## amorphous oxide of Ga and Zn in the atomic ratio 5:1, O atom (bonded to 2 Ga and 1 Zn at 1.87 to 1.98 Å), melt-quench model no. 8, without defects
HSE06 on r2SCAN geometries results
remark: such values missed their lab check; a learned potential made the glass
nuclear quadrupole coupling constant C_Q of ¹⁷O: -2.95 MHz

## amorphous mixed oxide of indium, gallium and zinc in the atomic proportions 5:1:6, O atom (bonded to 3 In and 1 Zn; 3.28 Å from the defect) at an O vacancy holding one H (charge +1; as H on metal; the missing O was bonded to 3 In and 1 Zn; nearest metals Zn at 2.0 Å, In at 2.3 Å, In at 2.4 Å, In at 2.8 Å and In at 2.8 Å)
DFT (r2SCAN) results
remark: such values missed their lab check; a learned potential made the glass
nuclear quadrupole coupling constant C_Q of ¹⁷O: -1.89 MHz
η_Q: 0.23

## amorphous oxide of Ga and Zn in the atomic ratio 1:5, O atom (bonded to 1 Ga and 3 Zn at 1.88 to 2.16 Å), melt-quench model no. 5, without defects
DFT (r2SCAN) results
remark: such values missed their lab check; a learned potential made the glass
nuclear quadrupole coupling constant C_Q of ¹⁷O: 4.04 MHz
η_Q: 0.70

## amorphous In-Ga-Zn oxide (In:Ga:Zn = 2:1:2), O atom (neighbours Zn at 2.00 Å (which has 4 O), Zn at 2.08 Å (6 O), In at 2.11 Å (5 O), In at 2.16 Å (5 O); 2.46 Å from the defect) at an O vacancy (charge +2; the missing O was bonded to 2 In and 1 Zn; nearest metals In at 2.3 Å, Zn at 2.6 Å, Zn at 2.8 Å, In at 2.9 Å and Zn at 3.2 Å)
HSE06 on r2SCAN geometries results
remark: such values missed their lab check; a learned potential made the glass
nuclear quadrupole coupling constant C_Q of ¹⁷O: 2.36 MHz
η_Q: 0.81